Relaxed structures from a DFT study of N on O's site near the interface of amorphous Al2O3 on amorphous InGaZnO4

They can include metastable forms and reference structures, such as a clean host or a free molecule. Learned potentials proposed many of the starting structures, and made any amorphous part.

A periodic cell (Al104Ga40In40NO315Zn40, charge -1), relaxed in HSE06:
540
Lattice="11 11 0 -11 11 0 0 0 25.6374" pbc="T T T"
O -3.423 9.47 0.218
O 7.527 9.472 0.239
O 0.25 9.906 0.232
Ga -2.705 3.755 0.303
Ga -2.719 14.697 0.337
O 0.369 20.962 0.251
In 2.579 3.94 0.484
In 2.605 14.975 0.493
O -5.294 7.2 0.641
O 5.676 7.18 0.619
Zn -4.087 11.237 0.65
Zn 6.916 11.23 0.652
Zn -7.44 11.549 0.674
Zn 3.537 11.552 0.661
In -0.102 17.154 1.044
In -1.6 20.003 1.012
Ga -5.292 5.317 1.069
O -2.01 5.327 1.073
In -0.043 6.138 1.147
In -7.416 7.515 1.077
In 3.566 7.505 1.061
O 1.383 7.719 1.118
In -1.6 9.069 1.056
O -2.088 16.249 1.125
Ga -5.305 16.309 1.069
O -5.11 14.228 1.181
O 5.858 14.218 1.162
O 1.464 18.697 1.2
O 3.836 5.383 1.287
O 3.866 16.389 1.313
O -1.942 2.69 1.618
Zn -0.034 2.908 1.629
O -7.627 9.836 1.606
O 3.335 9.816 1.574
O -7.905 13.221 1.646
O 3.06 13.222 1.625
O -1.896 13.604 1.625
Zn 0.007 13.895 1.618
O 0.424 11.946 1.739
O 0.404 1.007 1.75
Zn -9.512 9.595 1.842
Zn 1.459 9.658 1.823
O 0.916 4.485 2.188
O 0.877 15.523 2.175
O -5.157 11.295 2.335
O 5.808 11.289 2.322
O -1.342 7.528 2.525
O 8.822 10.533 2.458
O -2.185 10.552 2.495
Ga -5.184 13.114 2.578
Ga 5.816 13.108 2.561
O -1.4 18.5 2.628
O -4.601 5.565 2.857
Zn -2.549 5.785 2.929
O -4.633 16.58 2.874
Zn -2.535 16.806 2.962
O -6.683 7.701 3.088
O 4.285 7.707 3.065
Ga -0.624 11.299 3.082
Ga 10.38 11.271 3.061
Ga -8.152 13.019 3.436
Ga 2.845 13.027 3.424
Zn -2.145 2.842 3.53
O 0.411 9.721 3.495
In -6.716 9.883 3.482
In 4.275 9.881 3.45
Zn -2.143 13.862 3.513
O 0.418 20.72 3.508
O 1.071 6.718 3.719
O 7.162 13.042 3.818
O -3.837 13.069 3.84
O 1.075 17.732 3.82
O -6.394 13.671 3.889
O 4.604 13.667 3.871
Ga 1.355 4.874 3.97
Ga -0.249 7.976 3.953
Zn -6.003 15.677 3.986
Zn 4.998 15.678 3.967
Ga 1.34 15.888 3.955
Ga -0.266 18.975 3.982
In -3.61 10.917 4.136
In 7.394 10.891 4.108
O 2.911 11.354 4.122
O -8.074 11.361 4.161
O -1.696 4.541 4.267
Zn 2.89 7.118 4.273
In -4.975 7.333 4.294
In 6.014 7.327 4.285
O 1.629 14.014 4.334
O -1.696 15.53 4.301
Zn 2.9 18.121 4.274
O 1.643 3.007 4.365
O -4.958 9.392 4.422
O 6.027 9.383 4.395
O -0.891 1.435 4.475
O -0.882 12.445 4.496
O 3.211 5.179 4.572
O 3.217 16.171 4.563
O -3.103 6.904 5.019
Zn -9.382 10.178 5.031
Zn 1.614 10.186 5.027
O -8.007 8.841 5.138
O 2.972 8.835 5.13
O -3.137 17.894 5.073
O -2.257 10.073 5.519
O 8.73 10.062 5.509
Ga -5.291 13.406 5.51
Ga 5.711 13.398 5.492
O 6.174 15.204 5.521
O -4.842 15.213 5.553
Zn 0.132 2.949 5.669
O -0.378 8.111 5.748
Zn 0.12 13.965 5.659
O -0.371 19.142 5.79
O 0.856 4.907 5.892
O 6.572 11.866 5.932
O 0.859 15.893 5.901
In -2.759 5.007 5.954
O -4.424 11.879 5.951
In -2.761 16 5.979
O -5.936 6.841 6.131
O 5.036 6.841 6.12
In 2.79 4.035 6.377
In 2.791 15.032 6.362
In -1.224 11.538 6.494
In 9.768 11.531 6.471
In -2.349 8.231 6.576
O -6.859 13.324 6.594
O 4.147 13.323 6.58
In -2.351 19.224 6.589
Zn 0.276 6.539 6.719
O -10.175 10.742 6.728
O 0.822 10.732 6.726
Zn 0.284 17.537 6.705
In -7.126 8.296 6.942
In 3.862 8.3 6.935
O -1.262 2.592 7.034
Zn -8.253 11.935 7.107
Zn 2.751 11.939 7.105
O -1.259 13.596 7.052
O 1.497 2.534 7.189
O 1.5 13.522 7.174
O -6.836 10.393 7.306
O 4.155 10.395 7.299
Zn -5.368 5.391 7.38
O -1.611 6.308 7.374
Zn -5.375 16.397 7.378
O -1.597 17.3 7.386
O 1.728 7.695 7.617
O 1.741 18.691 7.616
In -4.626 10.819 7.676
In 6.374 10.821 7.665
O -3.568 4.429 7.785
O -3.938 8.817 7.82
O 7.06 8.822 7.825
O -3.57 15.428 7.809
Ga 0.818 9.308 7.92
Ga 0.814 20.298 7.901
O 3.983 4.497 8.014
O 3.987 15.493 8
O 8.444 11.422 8.146
O -2.558 11.421 8.16
In -2.908 13.554 8.519
In 8.094 13.554 8.506
Ga -6.586 13.717 8.56
Ga 4.418 13.719 8.552
O -0.864 9.062 8.662
O -4.916 12.889 8.665
O 6.087 12.89 8.655
O -0.863 20.066 8.666
In 0.246 3.018 8.809
In 0.249 14.015 8.796
Zn -2.444 5.51 9.013
O -6.798 8.328 9.037
O 4.195 8.332 9.03
Zn -2.428 16.506 9.023
O -7.665 12.168 9.118
O 3.339 12.172 9.114
Ga -7.113 10.223 9.194
Ga 3.888 10.226 9.19
O -5.082 6.11 9.276
O 5.907 6.118 9.273
O -9.026 9.769 9.341
O 1.976 9.773 9.35
O -0.035 1.108 9.58
O -1.558 3.791 9.633
Zn 2.251 7.6 9.583
In -4.705 8.137 9.647
In 6.291 8.14 9.647
O -0.031 12.099 9.561
O -1.55 14.786 9.644
Zn 2.249 18.601 9.582
O -5.3 10.382 9.798
O 5.698 10.386 9.791
O 1.659 3.901 10.021
In -1.628 10.924 9.992
In 9.373 10.918 9.977
O 1.66 14.896 10.015
Zn -9.33 11.508 10.142
Zn 1.673 11.517 10.14
O -2.673 7.054 10.231
Ga -1.016 7.906 10.156
O -2.673 18.054 10.233
Ga -1.015 18.906 10.157
Ga 4.692 5.295 10.36
O 0.484 6.928 10.407
O -6.49 14.438 10.376
O 4.513 14.438 10.37
Ga 4.696 16.296 10.364
O 0.484 17.927 10.408
Zn -4.859 12.238 10.56
Zn 6.143 12.239 10.555
O -2.906 12.498 10.599
O 8.095 12.495 10.59
O 3.214 6.43 10.769
O 3.216 17.43 10.766
Ga 2.861 3.025 11.19
Ga 2.864 14.026 11.185
O -1.26 9.372 11.32
O -1.26 20.374 11.318
In 1.187 5.327 11.611
In 1.186 16.322 11.607
In -1.8 2.839 11.732
O -8.821 12.417 11.721
O 2.184 12.418 11.72
In -1.797 13.845 11.735
O -7.62 9.363 11.862
O 3.381 9.361 11.862
O -5.559 5.932 12.028
O 5.44 5.932 12.025
Zn -3.459 6.265 11.974
Ga -6.779 7.518 11.986
Ga 4.222 7.517 11.987
O -5.109 8.483 11.96
O 5.891 8.485 11.958
Zn -3.46 17.268 11.974
O -5.744 12.214 12.244
O 5.259 12.216 12.241
O -0.059 3.698 12.268
O -0.05 14.691 12.272
O -2.887 4.509 12.398
Zn -6.005 10.328 12.412
Zn 4.994 10.33 12.411
O -2.884 15.514 12.399
O 2.838 4.263 12.518
O 2.84 15.264 12.513
O -0.866 1.093 12.807
O -0.865 12.087 12.8
Ga 0.956 1.27 13.076
Ga -1.209 8.934 13.118
Ga 0.956 12.27 13.07
Ga -1.209 19.937 13.115
O -2.705 7.751 13.219
O -2.704 18.754 13.218
Ga 2.288 9.111 13.348
Zn 4.354 4.899 13.437
O 0.543 8.279 13.439
Ga -8.712 9.114 13.351
Zn 4.353 15.899 13.437
O 0.543 19.282 13.438
O 3.269 7.354 13.524
O 3.271 18.356 13.524
O 0.592 16.617 13.649
O 0.593 5.616 13.655
Ga -5.061 13.035 13.699
Ga 5.937 13.035 13.699
Ga -4.316 8.432 13.768
Ga 6.685 8.436 13.767
O -3.212 13.18 13.788
O 7.786 13.18 13.79
O -9.456 10.753 13.937
O 1.544 10.752 13.931
O -5.125 14.838 14.024
O 5.873 14.838 14.025
Al 0.061 3.998 14.054
Al -3.243 4.052 14.063
O -4.755 10.181 14.08
O 6.246 10.184 14.079
Al 0.069 14.998 14.06
Al -3.241 15.053 14.062
O 1.023 2.546 14.345
O 1.026 13.539 14.344
O -1.512 9.933 14.608
O 9.488 9.936 14.604
Al 0.65 6.981 14.665
Al 0.651 17.981 14.66
O -1.553 3.816 14.847
In -1.692 12.065 14.793
In 9.307 12.066 14.797
O -1.551 14.813 14.844
O -3.526 5.574 15.041
O -3.523 16.576 15.039
O -7.886 9.227 15.123
O 3.115 9.228 15.121
O -5.253 7.601 15.226
O 5.749 7.604 15.224
Al -7.35 7.504 15.337
Al 3.651 7.505 15.336
O 4.135 5.698 15.356
O -5.68 12.448 15.381
O 5.319 12.448 15.382
O 4.134 16.696 15.356
O -0.797 7.234 15.62
O -0.796 18.236 15.615
Al -9.044 10.437 15.681
Al 1.956 10.437 15.673
Al -4.814 10.928 15.679
Al 6.188 10.929 15.678
Al -5.164 5.679 15.827
O 1.981 6.774 15.755
Al -5.161 16.684 15.825
O 1.981 17.772 15.752
O 3.082 3.409 15.853
O 3.084 14.407 15.854
Al 1.413 2.532 16.096
O 0.675 4.272 16.12
Al 2.459 5.052 16.102
Al -2.362 6.489 16.063
Al -1.166 8.97 16.068
Al 1.416 13.529 16.093
O 0.677 15.271 16.105
Al 2.459 16.051 16.1
Al -2.361 17.492 16.063
Al -1.163 19.972 16.061
O -3.174 11.315 16.222
O 7.826 11.315 16.226
O -8.753 12.006 16.323
O 2.25 12.002 16.323
O -2.809 8.244 16.372
O 8.195 8.249 16.37
O 0.47 9.662 16.383
Al -6.396 13.761 16.422
Al 4.603 13.757 16.426
O 0.467 20.665 16.389
O -0.466 1.878 16.457
O -0.463 12.876 16.456
Al -1.168 3.577 16.667
Al -1.166 14.577 16.663
O -5.468 9.746 16.798
O 5.534 9.748 16.797
O -5.242 15.099 16.778
O 5.756 15.095 16.782
Al -4.489 8.211 16.933
Al 6.516 8.216 16.933
O -2.07 5.14 17.2
O -2.915 13.806 17.241
O 8.083 13.804 17.247
O -2.064 16.141 17.195
O -7.036 7.662 17.3
O 3.965 7.664 17.299
O -4.34 6.384 17.363
O -4.333 17.389 17.357
Al -3.71 4.316 17.626
Al -3.706 15.319 17.621
O -8.272 10.163 17.694
O 2.729 10.16 17.697
Al -6.81 9.31 17.85
Al 4.194 9.31 17.849
Al 7.903 12.15 17.782
Al -3.098 12.153 17.775
O 2.525 5.219 17.871
O -6.7 12.936 17.934
O 4.299 12.931 17.939
O 2.525 16.217 17.868
O 1.539 2.586 18.07
Al 0.986 9.583 18.093
O 1.541 13.583 18.067
Al 0.983 20.586 18.102
Al -8.365 12.06 18.154
Al 2.635 12.056 18.154
Al 2.736 6.883 18.341
Al 2.736 17.88 18.344
O -0.681 3.515 18.501
O -0.675 14.516 18.495
Al 1.144 4.314 18.631
O 1.373 7.948 18.57
O -0.811 9.095 18.565
O -4.511 11.533 18.642
Al -0.11 12.795 18.643
Al 1.152 15.311 18.638
O 1.378 18.95 18.57
O -0.803 20.1 18.583
Al -0.11 1.795 18.651
O -4.271 8.488 18.713
O 6.732 8.491 18.713
O 6.489 11.534 18.65
O -1.671 11.814 18.749
O -10.125 11.214 18.838
O 0.87 11.21 18.83
O 9.33 11.813 18.756
O 0.108 5.753 18.887
O 0.119 16.753 18.891
Al -3.801 6.779 19.148
Al -3.795 17.781 19.145
Al -1.546 5.05 19.215
Al -1.539 16.052 19.209
O -3.536 4.741 19.334
O -2.064 6.833 19.33
Al -0.311 7.439 19.278
O -3.534 15.746 19.326
O -2.057 17.835 19.32
Al -0.304 18.441 19.285
Al -5.877 12.509 19.472
Al 5.12 12.505 19.479
O -6.453 9.349 19.631
O 4.547 9.347 19.63
Al -1.52 10.307 19.653
Al 9.484 10.309 19.669
Al -4.623 9.964 19.791
Al 6.379 9.962 19.799
O -7.654 11.889 19.884
O 3.336 11.882 19.89
O 3.462 6.746 19.951
O 3.467 17.74 19.951
O 1.859 4.261 20.344
O 5.948 6.387 20.342
O 1.88 15.247 20.342
O 0.447 1.926 20.447
O -5.049 6.386 20.355
O 0.452 12.921 20.443
O -5.008 13.802 20.447
O -3.008 10.17 20.498
O 7.991 10.172 20.507
O 5.987 13.801 20.46
Al -6.155 7.765 20.746
Al 4.848 7.764 20.741
Al -10.032 11.21 20.731
Al 0.97 11.207 20.718
O -8.938 9.769 20.845
O 2.052 9.76 20.843
Al -4.847 15.623 20.783
Al 6.149 15.622 20.795
O -1.234 4.709 20.945
Al -7.248 10.473 20.944
Al 3.747 10.46 20.947
O -5.427 11.354 20.873
O 5.565 11.351 20.878
O -1.229 15.708 20.931
O 0.102 7.475 21.003
O 0.103 18.486 21.008
Al 2.948 5.479 21.055
O -0.562 10.382 21.082
Al 2.943 16.481 21.063
O -0.561 21.39 21.099
O -4.798 8.785 21.445
O 6.201 8.784 21.443
Al 1.296 3.01 21.474
Al 1.294 14.01 21.473
O 4.372 4.566 21.617
O 4.372 15.575 21.641
Al 0.058 5.781 21.809
Al 1.654 8.178 21.768
Al -4.396 12.669 21.815
Al 6.599 12.653 21.823
Al 0.042 16.795 21.814
Al 1.654 19.189 21.786
O -7.387 8.254 22.005
O 3.609 8.27 21.995
O 1.827 6.292 22.149
Al -3.414 9.624 22.128
Al 7.596 9.608 22.135
O -2.738 13.354 22.245
O 1.816 17.287 22.15
O -3.815 4.857 22.307
O 8.262 13.343 22.254
O -3.828 15.855 22.294
Al -2.131 4.198 22.393
Al -2.127 15.239 22.399
O -10 11.497 22.532
O 0.994 11.475 22.526
O -8.305 13.474 22.483
O 2.682 13.465 22.507
O 0.441 3.989 22.637
O 0.425 14.979 22.628
O -7.134 10.947 22.746
O 3.856 10.943 22.749
Al -0.401 10.248 22.867
Al -6.854 14.374 22.909
Al 4.143 14.366 22.915
Al -0.391 21.239 22.889
O -1.947 9.078 22.976
O 9.057 9.071 22.982
O -4.017 11.107 22.993
O 6.976 11.096 22.996
O -1.213 5.945 23.084
O -5.394 13.397 23.119
O 5.607 13.395 23.121
O -1.263 16.932 23.056
O 0.755 8.862 23.27
Al -8.527 11.875 23.293
Al 2.458 11.858 23.303
O 0.802 19.899 23.268
O 4.992 6.434 23.558
O -5.963 6.468 23.596
Al -6.865 7.926 23.639
Al 4.13 7.909 23.622
Al -4.421 5.77 23.709
Al 5.34 10.828 23.723
Al -5.653 10.852 23.725
Al -4.453 16.759 23.696
Al -1.719 7.469 23.752
Al -1.735 18.452 23.805
Al -2.282 12.748 23.858
Al 8.718 12.729 23.872
O -1.685 3.55 24.198
O -3.417 7.174 24.181
O -5.64 9.145 24.237
O 5.339 9.124 24.231
O -1.017 11.523 24.166
O 10.005 11.538 24.187
O -1.686 14.544 24.202
O -3.467 18.171 24.154
Al 0.1 3.941 24.329
Al 0.107 14.893 24.321
O -6.942 14.476 24.675
O 4.074 14.481 24.679
O 2.816 8.042 24.757
O 2.827 19.047 24.773
Al 1.034 8.397 25.006
O 2.131 11.519 24.956
O -8.818 11.62 24.958
Al 5.715 13.636 25.014
Al -5.275 13.676 25.009
Al 1.022 19.402 25.032
O -4.298 4.63 25.104
O -4.348 15.593 25.071
O 1.005 5.142 25.216
O -0.738 7.664 25.22
Al -4.447 8.229 25.18
Al 6.542 8.226 25.183
O -5.789 11.827 25.217
O 5.186 11.812 25.208
O -3.487 12.964 25.169
O 7.503 12.96 25.164
O 1.045 16.068 25.198
O 0.571 2.591 25.348
O 0.536 13.53 25.331
N -0.725 18.644 25.293
Al 0.475 0.754 25.517
Al 0.424 11.727 25.497
